First-principles data

[RPBE ΔSCF on r2SCAN+rVV10 geometries] pristine C54 TiSi₂(001), surface Si atom (bonded to Si and 3 Ti, and to C of the adsorbate; 0.1 Å above the adsorbate-free surface's top heavy atom) beside intact adsorbed CO, surface coverage 0.64 nm⁻² (remark: its lab check passed, but had no case like this; the thin slab distorts; the surface is metastable, as it has a lower form): Si 2p3/2 core-level binding energy relative to E_F (calibrated against one experimental peak) = 99.32 eV, Si 2p3/2 binding energy shift relative to the substrate peak = 0.25 eV
[PBEsol] Σ9 (114)[1-10] symmetric tilt grain boundary in bcc Mo, loaded normal to the GB at 0 K, lateral dimensions fixed, 36-site bicrystal, minimum width 4.5 Å, GB spacing 14 Å, 520 eV cutoff, strain relative to the clean bicrystal length, tension positive: axial stress at an applied strain of 0% = 0.2 GPa, axial stress at an applied strain of 3% = 10.2 GPa, axial stress at an applied strain of 6% = 18.5 GPa, axial stress at an applied strain of 9% = 24.8 GPa, axial stress at an applied strain of 12% = 29.0 GPa, axial stress at an applied strain of 13.5% = 29.6 GPa
[RPBE//rev-vdW-DF2] surface reaction CH₃C(CH₂)N_ads → CH₃CN_ads + CH₂_ads over Cu(111): forward barrier E_a,fwd, referenced to the adsorbed reactant = 1.43 eV
[LC-ωPBE-D3(BJ)/SMD//B3LYP-D4] F⁻-induced Si–O scission of SiF₃-OSi(NH₂)₃ (SiON cluster model) in water, 3 additional explicit water molecules, 1 M etchant, associative mechanism (remark: this method missed its lab check; no saddle was found, so a constrained structure stands in for it; in ωB97M-V/SMD it lies below a neighboring minimum, so is no barrier from that side): Gibbs free energy of the first transition state (Si-F bond formation) relative to the separated reactants at 25 °C = 36.1 kJ/mol
[r2SCAN+rVV10] polar orthorhombic (Pca21) HfO2 with Sc on 6.25% of the cation sites and compensating vacancies on 1.56% of the O sites, (111) film at -2% biaxial strain, one quasi-random Hf30Sc2O63 cell, single domain, axis 1 the long one and 3 along the polarization as counted from fluorite: electronic (clamped-ion) part of the piezoelectric coefficient e33 = 0.60 C/m², relaxed-ion minus clamped-ion piezoelectric constant e33 = -2.12 C/m², unrelaxed-ion elastic constant C33 = 472 GPa
[r2SCAN+rVV10] t-phase Hf₀.₅Zr₀.₅O₂ (P42/nmc) with 12.5% Fe (cation-site basis) and 3.12% compensating O vacancies (O-site basis), fully relaxed, single Hf₁₄Zr₁₄Fe₄O₆₂ SQS (remark: the tetragonal cell is distorted, and is tetragonal only on average): effective coordination number (ECN) of O = 3.3, mean interatomic distance from O to its bonded neighbors = 2.115 Å
[scalar-relativistic r2SCAN] Kr–Nb pair (neutral atoms, isolated), lowest state identified, spin-unrestricted SCF: spin-squared expectation value ⟨S²⟩ at 0.7 Å = 3.75, spin-squared expectation value ⟨S²⟩ at 0.8 Å = 3.76, spin-squared expectation value ⟨S²⟩ at 0.9 Å = 3.76, spin-squared expectation value ⟨S²⟩ at 1 Å = 3.76, spin-squared expectation value ⟨S²⟩ at 1.1 Å = 0.76, spin-squared expectation value ⟨S²⟩ at 1.2 Å = 0.75
[r2SCAN+rVV10//rev-vdW-DF2] elementary step cyclo[C(CHC)CHCHCHCH]* → cyclo[C(CHC)CCHCHCH]* + H* on the Ru(0001) surface (remark: not checked against measurements): energy of reaction with all species adsorbed separately = 0.58 eV
[r2SCAN+rVV10] pseudomorphic Rh film on the bare TiC(100) surface, film thickness 1 ML: work function (WF) = 3.53 eV, minimum interatomic distance between the first monolayer and substrate C = 1.91 Å, Bader atomic charge averaged over the first layer = -0.26 e, abs(μ_spin) per atom (Hirshfeld, top layer) = 0.00 μ_B, surface d-band center vs. E_F, top layer = -1.47 eV
[r2SCAN-D4//ωB97X-D3(BJ)] cleavage of the SnH₃–Cl bond in gas-phase SnH₃Cl (remark: not checked against measurements): energy required to break the bond at T = 0 K = 3.91 eV
[LAK] C15 HfMo₂ (remark: not checked against measurements): G/A (ballistic) across (001) = 0.600 ×10¹⁵ S/m², G/A (ballistic) across (110) = 0.607 ×10¹⁵ S/m², G/A (ballistic) across (111) = 0.594 ×10¹⁵ S/m², average Sharvin conductance per unit area over all plane orientations = 0.606 ×10¹⁵ S/m²
[transition-state theory on ωB97M-V//PBE0-D3(BJ) with Lindemann falloff] gas-phase reaction Al(iPr-amd)I2 → Al(CH3)I2 + CH3CH(CH3)NC(CH3)NCHCH3, iPr-amd: N,N'-diisopropylacetamidinate (remark: this method missed its lab check on main-group rates; the saddle lies below the separated products; a bond opens before this saddle, over an unknown barrier): upper-limit log10 k (k in s⁻¹) at 300 °C with 100 Pa of N₂ as bath gas = -11.6
[B2GP-PLYP-D3(BJ)//ωB97X-D3(BJ)] gas-phase DEA reaction RhH(CO)₂ + e⁻ → Rh(CO)₂ + H⁻ (remark: not checked against measurements): thermochemical threshold at 0 K = 2.32 eV
[ωB97M-V//ωB97X-D3(BJ)] gaseous GaMe2F, name: fluorodimethylgallium: cation relaxation energy (E_relaxed − E_neutral geometry) = -0.69 eV
[LAK on r2SCAN geometries] amorphous form of Ga₂O₃, O atom (bonded to 3 Ga; 2.62 Å from the defect) at an O vacancy holding one H (charge +1; as H on metal; the missing O was bonded to 3 Ga; nearest metals Ga at 1.8 Å, Ga at 1.8 Å, Ga at 2.6 Å, Ga at 3.1 Å and Ga at 3.4 Å) (remark: such values missed their lab check; a learned potential made the glass): nuclear quadrupole coupling constant C_Q of ¹⁷O = 6.21 MHz
[LDA] polar Pca2₁ Hf₀.₅Zr₀.₅O₂ containing B on 12.5% of cation sites together with compensating O-site vacancies on 3.12% of O sites, fully relaxed, single Hf₁₄Zr₁₄B₄O₆₂ SQS (remark: not checked against measurements): a = 5.173 Å, b-axis lattice constant = 5.054 Å, c lattice parameter = 4.967 Å
[DD-r2SCAN] OZn, N incorporated on the O sublattice (N(O)), total spin moment of 1 μB in the 0 charge state and 0 μB in the -1 charge state (remark: this level is far from its measurements; such values missed their lab check): vertical emission energy for recombination of a conduction band electron with the defect in charge state 0 = 0.53 eV, vertical defect-to-conduction-band transition energy, initial charge -1 = 2.16 eV, vertical transition energy for radiative hole capture, initial charge state -1 = 1.19 eV, optical ionization energy (vertical) for hole detrapping from charge 0 = 2.82 eV
[r2SCAN ΔSCF on r2SCAN+rVV10 geometries] pristine (1̄11) facet of m-HfO₂, S atom (bonded to 2 H, and to Hf of the surface; donating an H bond to O) of intact adsorbed H2S, surface coverage 0.76 nm⁻² (remark: its lab check passed, but had no case like this; at best metastable, as a reacted form is lower): S 2p3/2 core ionization energy (relative to the vacuum level of the surface with no adsorbate, calibrated using one experimental peak) = 168.83 eV
[r2SCAN + spin-orbit coupling + Boltzmann transport with a constant mean free path] Ag₈Ca₃ in Im3̄m, cubic, structure optimized with r2SCAN (remark: the same calculation in r2SCAN missed its lab check): ordinary R_H (295 K, B → 0) = -3.94 ×10⁻¹⁰ m³/C
[r2SCAN+rVV10] AlMe2Cl adsorbed on fluorinated bixbyite Y2O3(111), with 9.3 F per nm², not dissociated, surface concentration 0.52E14 cm-2 (remark: one of several forms of this termination): shortest Cl-Y bond length between adsorbate and surface = 2.80 Å, shortest Al-O bond length between adsorbate and surface = 1.80 Å, largest adsorption-induced change in Al-Cl bond length = 0.150 Å, largest adsorption-induced change in Al-C bond length = 0.030 Å
[B3LYP-D4/C-PCM] intermediate in the aqueous cleavage of the Si-O bond of Si(OSiH3)2(CH3)-OSiH3 (a cluster model of a low-k organosilicate) by NH2OH (by its O), 3 further explicit waters, etchant at 1 mol/L, associative path; at this point: adduct: Si-O bond distance (bond to the leaving group) = 1.689 Å
[rev-vdW-DF2] reaction Ti(CH3CH(CH3)O)* → Ti(CH3C(CH3)O)* + H* on Al-terminated γ-TiAl(110) (remark: this method puts whole depositions too far uphill): energy of reaction with all species adsorbed separately = -0.02 eV
[PBEsol on r2SCAN+rVV10 geometries] free-standing (100) slab of tetragonal (P42/nmc) ZrO₂ with 8 cation layers, HF adsorbed on both surfaces at 1 per 37 Å² each, indexed to lattice parameters 3.6, 3.6 and 5.2 Å (remark: not checked against measurements; sensitive to the arrangement of H): abs. face-to-face vacuum-level offset = 0.00 eV
[r2SCAN+rVV10] clean Si(001)-(2×1) with one subsurface Sn atom just below the reaction site, reaction GeH4(g) → GeH3* + H* (dissociative adsorption) at the two atoms of one dimer (bare Si and bare Si), slab model with a 2.36 nm² lateral cell: d(Ge–Si) at the TS (bond formed) = 2.96 Å, d(H–Si) at the TS (bond formed) = 1.58 Å, d(Ge–H) at the TS (bond cleaved) = 1.86 Å, lower bound on ν_imag at the transition state = 251 cm-1